Formula  Case  Theory  Remark  Result
reaction SiH3CH3* → SiH2CH3* + H* on Ni/Si-terminated NiSi(111) precovered with 1.9 (Cp) per nm²  cell cross-section 1.54 nm^2  r2SCAN+rVV10//rev-vdW-DF2  the same calculation in rev-vdW-DF2 missed its lab check on clean surfaces' barriers; any barrier to entering the layer is left out  energy of the transition state relative to the gas-phase reactant -0.24 eV
interstitial C near the interface of nitrided SiO2 on the polar faces of 4H-SiC  2.2 Å into the amorphous SiO2 from interface 2, the C face, (000-1), of 4H-SiC against nitrided SiO2, bonded to 1 O + 1 Si at charge +2, bonded to 1 O + 2 Si at charge -2  HSE06  one site in one model; a metastable level; includes a wider rearrangement of the stack; this method missed its lab check  transition level above valence band of 4H-SiC (+1/0) 0.44 eV; transition level below conduction band of 4H-SiC (+1/0) 2.70 eV; transition level above valence band of amorphous SiO2 (+1/0) 2.73 eV; transition level below conduction band of amorphous SiO2 (+1/0) 4.74 eV
a C dangling bond (backed by three Si) with added SH near the interface of Al2O3 on 4H-SiC(0001)  1.1 Å into the 4H-SiC from interface 2, the C face, (000-1), of 4H-SiC against Al2O3  r²SCAN  one site in one model; shallow levels aren't counted; a lower structure may be missing; the passivant also bonds to other atoms; the passivant doesn't stay bonded at the defect; the defect moves or rebonds away from this site; a nearby site is lower; a lower state of another sort isn't counted; its depth differs with its charge  stable charge with the Fermi level at the VBM of 4H-SiC 0.00 e; stable charge with the Fermi level at the CBM of 4H-SiC -2 e
substitutional Mo on the Ta site 0.9 Å below the N-terminated ε-TaN(10-11) surface  -  BEEF-vdW on rescaled rev-vdW-DF2 geometries  the same calculation in rev-vdW-DF2 missed its lab check on pure metals  substitution energy (Mo taken from solid Mo, Ta returned to solid Ta) 1.20 eV; segregation energy (from the like site 3.3 Å deep, negative if this site is favored) -0.03 eV
reaction RhCl3* + H* → RhCl2* + HCl* on Si-terminated MnP-type RhSi(011) (axes b < a < c) precovered with 15.2 H per nm²  cell cross-section 1.58 nm^2  r2SCAN+rVV10//rev-vdW-DF2  the same calculation in rev-vdW-DF2 missed its lab check on clean surfaces' barriers; an adsorbed state may be short-lived; the barrier may be too low, as DFT didn't follow the whole path; a lower path may have been missed  activation barrier from the separately adsorbed reactants 1.48 eV
an N dangling bond (backed by three Ga) with O in place of the N near the interface of Si3N4 on the polar faces of GaN  1.1 Å into the GaN from interface 2, the N face, (000-1), of GaN against Si3N4  TASK  one site in one model; a metastable level in HSE06; the carrier is trapped on other atoms nearby; the same calculation in HSE06 missed its lab check  transition level above valence band of GaN (+1/0) 0.20 eV
Ir(111)-(2×2) with 0.25 ML of O in fcc sites  C atom (bonded to 2 H, N and C; one of 2 alike) of intact adsorbed HNEt2, surface coverage 0.98 nm⁻²  RPBE ΔSCF on r2SCAN+rVV10 geometries  its lab check passed, but had no case like this  core-level C 1s binding energy (from the Fermi level, calibrated to one measured line) 285.11 eV
tin interstitial in amorphous Ti35Al15N50  geometry-optimized from the largest cavities, site average  PBEsol on r2SCAN geometries  not checked against measurements; a learned potential made the glass  solution energy (against bulk Sn) 1.50 eV
baddeleyite-type hafnium(IV) oxide  nickel interstitial defect (Ni_i), net magnetization 0 μB (q = 0), 1 μB (q = -1)  DD-r2SCAN  a lower electronic state was found; one charge is never the lowest (negative U); the host also self-traps holes; such values missed their lab check  vertical emission energy if radiative (hole capture at charge -1) 4.59 eV
CH2OH adsorbed on Mo(110) precovered with 6.2 I per nm²  1.12 nm² cell  rev-vdW-DF2  -  shortest bond from adsorbate C to surface Mo 2.27 Å; shortest bond from adsorbate O to surface Mo 2.17 Å; C-H bond length within the adsorbate 1.10 Å; C-O bond length within the adsorbate 1.48 Å; O-H bond length within the adsorbate 0.98 Å
bare Rh(111)  C atom (in C4H10NSi; bonded to 2 H, N and C; one of 2 alike) of reacted SiH3(NEt2) (split into C4H10NSi (on Rh) and 3 × H (on Rh)), coverage 1.01 per nm²  r2SCAN+rVV10  other products may be lower  shortest bond length C-H 1.09 Å; longest bond length C-H 1.10 Å; bond length C-N 1.47 Å; bond length C-C 1.52 Å; height above the adsorbate-free surface's top heavy atom 4.0 Å
N on O's site with added H near the interface of amorphous HfO2 on amorphous In3GaZn2O8  0.5 Å into the amorphous In3GaZn2O8 from interface 1  r²SCAN  one site in one model; includes a wider rearrangement of the stack; not checked against measurements  passivation reaction energy (negative if exothermic) exchanging atoms with H2 molecules (Fermi level at mid-gap of amorphous In3GaZn2O8) -1.98 eV